At the DFT (r2SCAN) level, orthorhombic calcium chloride (space group Pnnm) shows a shear modulus of 14 GPa and a Young's modulus of 34 GPa. According to DFT (r2SCAN), rock-salt scandium bismuthide has a shear modulus of 36 GPa and a Young's modulus of 92 GPa. According to r2SCAN+rVV10, strontium disulfide (space group I4/mcm) has a shear modulus of 33 GPa and a Young's modulus of 83 GPa. According to DFT (r2SCAN), cubic lithium zinc antimonide has a shear modulus of 32 GPa and a Young's modulus of 78 GPa. According to r2SCAN+U, CaNiSi2O6 clinopyroxene has a shear modulus of 70 GPa and a Young's modulus of 176 GPa. According to DFT (r2SCAN), TiMo (space group Cmmm) has a shear modulus of 42 GPa and a Young's modulus of 117 GPa. According to DFT (r2SCAN), Mn4Co3 (space group R-3) has a shear modulus of 104 GPa and a Young's modulus of 259 GPa. At the r2SCAN+U+rVV10 level, Ti2SnO6 (space group Pbcn) shows a shear modulus of 100 GPa and a Young's modulus of 260 GPa. Measurements on GaAs (F-43m) find a shear modulus of 48.7 GPa. Measurements on GaAs (zincblende, F-43m) find a Young's modulus of 120 GPa. According to r2SCAN+rVV10, wurtzite gallium arsenide (space group P63mc) has a shear modulus of 47 GPa and a Young's modulus of 117 GPa. According to r2SCAN+rVV10, Hf2Fe3Si (space group P63/mmc) has a shear modulus of 117 GPa and a Young's modulus of 286 GPa. At the DFT (r2SCAN) level, Sc2GeSe (space group R-3m) shows a shear modulus of 50 GPa and a Young's modulus of 125 GPa. According to DFT (r2SCAN), Mn3Pt5 (space group Cmmm) has a shear modulus of 90 GPa and a Young's modulus of 235 GPa.